First-principles data

Formula; Space group; Theory; G [GPa]; Elastic modulus (E) [GPa]
InAl3Te4; P63mc; r2SCAN+rVV10; 15; 38
NaSc3(H2PO3)6(HPO3)2; P-1; DFT-r2SCAN; 18; 46
GaInS3; Cmc21; DFT-r2SCAN; 15; 38
BNi4Tb; P6/mmm; DFT-r2SCAN; 84; 218
C5Y4; Pmc21; DFT-r2SCAN; 61; 154
As4Li5; C2/m; DFT-PBEsol; 20; 50
HfNTa2; P4/nmm; DFT-r2SCAN; 84; 225
SbAsTe3; C2/m; r2SCAN+rVV10; 17; 42